Computed values

Bi4S3Te3 (Cm), (010) surface, 6.3 Å film
functional: DFT (LDA)
remark: doubtful: the cell's symmetry or starting geometry may have kept it from a lower structure
EA: 4.31 eV

sellaite (magnesium fluoride), (001) facet, film thickness 10.7 Å
functional: DFT-PBEsol
EA: 1.73 eV

HfSnS4, sheet
functional: DFT-PBE
EA: 6.24 eV

cubic silver oxide(111) surface, film thickness 11.1 Å
functional: DFT-PBE
EA: 4.73 eV